clean m-HfO2(-111), O atom (bonded to H and C, and to Hf of the surface) of intact adsorbed HCOOH, coverage = 0.76/nm2; r²SCAN ΔSCF on r²SCAN+rVV10 geometries (remark: its lab check passed, but had no case like this; at best metastable, as a reacted form is lower); core-level O 1s binding energy (from the vacuum level of the adsorbate-free surface, calibrated to one measured line) 538.24 eV; core-level O 1s binding-energy shift (relative to the substrate's own line) 2.75 eV; initial-state part of the O 1s shift (relative to the substrate's own line) 1.46 eV; final-state (screening) part of the O 1s shift (relative to the substrate's own line) 1.29 eV
bare α-Al2O3(0001), surface O atom (bonded to H and 3 Al; donating an H bond to O; 0.1 Å below the adsorbate-free surface's top heavy atom) beside reacted CF3COOH (split into C2F3O2 (on Al) and H (on O)), coverage 0.73 per nm²; HSE06 ΔSCF on r²SCAN+rVV10 geometries (remark: its lab check passed, but had no case like this; other products may be lower); core-level O 1s binding energy (from the vacuum level of the adsorbate-free surface, calibrated to one measured line) 537.50 eV; core-level O 1s binding-energy shift (relative to the substrate's own line) 2.27 eV
amorphous SiO2 with 4.1 OH groups/nm², surface O atom (bonded to H and Si, and to Al of the adsorbate; donating an H bond to O; 0.1 Å below the adsorbate-free surface's top heavy atom) beside intact adsorbed AlMe3, coverage = 0.69/nm2; PBEsol ΔSCF on r²SCAN+rVV10 geometries (remark: its lab check passed, but had no case like this; one small patch, and a learned potential made the glass; the surface is metastable, as it has a lower form; at best metastable, as a reacted form is lower); core-level O 1s binding energy (from the vacuum level of the adsorbate-free surface, calibrated to one measured line) 538.67 eV; core-level O 1s binding-energy shift (relative to the substrate's own line) 0.51 eV
clean amorphous InGaZnO4, O atom (bonded to 2 H, and to Zn of the surface; donating an H bond to O) of intact adsorbed H2O, coverage = 0.86/nm2; HSE06 ΔSCF on r²SCAN+rVV10 geometries (remark: its lab check passed, but had no case like this; one small patch, and a learned potential made the glass; at best metastable, as a reacted form is lower); core-level O 1s binding energy (from the vacuum level of the adsorbate-free surface, calibrated to one measured line) 539.64 eV; core-level O 1s binding-energy shift (relative to the substrate's own line) 3.59 eV